Calculated properties

platinum dialuminide (PtAl2) [Fm-3m], interstitial N atom (N_i), ground-state configuration, N adjacent to 4 Al and 1 Pt, N2 gas as the N reservoir by RPBE on rescaled r²SCAN geometries (remark: not checked against measurements; a lower, broken-up form of the interstitial isn't counted) => E_sol (no ZPE) 1.57 eV, solution energy E_sol with r²SCAN ZPE 1.58 eV
Si44N62H26 supercell representing amorphous SiN:H with 20 at% H, one CH4 molecule, at the minimum-energy site of one simulation cell, centre 2.1 Å from the closest atom of the guest-free glass, closest contact H···H = 1.76 Å by rev-vdW-DF2 on r²SCAN+rVV10 geometries (remark: not checked against measurements; the glass is a bond-switching model) => insertion energy (from the gas phase, negative when bound) 0.39 eV
amorphous SiO2, one Ne atom, at one cell's lowest site, centred 3.02 Å from the nearest atom of the undisturbed glass, closest contact Ne to O 3.04 Å by r²SCAN+rVV10 (remark: not checked against measurements; a learned potential made the glass) => insertion energy (from the gas phase, negative when bound) -0.16 eV, change in zero-point energy on dissolution 0.01 eV
tungsten mononitride (WN) [Pm-3m], Zn replacing N (ZnN), chemical-potential range limited by precipitation of the pure elements or by vacancies forming spontaneously, without other compounds as competing phases by optB86b-vdW on r²SCAN geometries (remark: not checked against measurements) => E_sol(Zn), W-rich, μ_Zn = E_bulk(Zn) 2.40 eV, E_sol(Zn), N-rich, μ_Zn = E_bulk(Zn) 3.49 eV
an extra La atom in organosilicate glass (SiCOH) with one methyl group to each Si, charge 0, mean over cells' lowest sites by r²SCAN+rVV10 on r²SCAN geometries (remark: not checked against measurements; the glass is a bond-switching model) => solution energy relative to bulk La 0.95 eV, dissolution energy with respect to a free La atom -3.26 eV
glassy ZrO2, one Ne atom, min.-energy site, 1 cell, d(center–nearest atom) = 2.18 Å in pristine glass, min. contact d(Ne···O) = 2.39 Å by rev-vdW-DF2 on r²SCAN+rVV10 geometries (remark: not checked against measurements; a learned potential made the glass) => insertion energy (from the gas phase, negative when bound) 0.77 eV
glassy MgSiO3, one H2 molecule, min.-energy site, 1 cell, d(center–nearest atom) = 2.43 Å in pristine glass, min. contact d(H···O) = 2.19 Å by r²SCAN on r²SCAN+rVV10 geometries (remark: not checked against measurements; a learned potential made the glass) => insertion energy (from the gas phase, negative when bound) -0.04 eV
cobalt disilicide (CoSi2) [Fm-3m], Ni replacing Si (NiSi) by PBEsol on r²SCAN geometries (remark: not checked against measurements) => Ni impurity formation energy, referenced to bulk Ni and bulk Si 1.27 eV